{"formula": "PtNiSi2", "sg": "Pmc21", "case": "point defect V_Ni⁰, 32-atom cell", "xc": "AM05", "density of states within about 0.4 eV of the Fermi level [states/eV per atom]": 0.268}
{"formula": "TiNb2MoSi8", "sg": "C222", "xc": "DFT-PBEsol", "density of states within about 0.4 eV of the Fermi level [states/eV per atom]": 0.378}
{"formula": "PtNiSiGe", "sg": "P4mm", "xc": "DFT-PBEsol", "remark": "doubtful: the average over energy may be far from the value at the Fermi level itself, and can even change the other way", "density of states within about 0.4 eV of the Fermi level [states/eV per atom]": 0.264}
{"formula": "Hf2CN", "sg": "R-3m", "case": "point defect Zr_Hf (next to 3 C and 3 N), under -0.5% of biaxial strain in the (0001) plane ({111} on the underlying cubic axes), 1 in 16", "xc": "DFT-PBE", "density of states within about 0.4 eV of the Fermi level [states/eV per atom]": 0.238}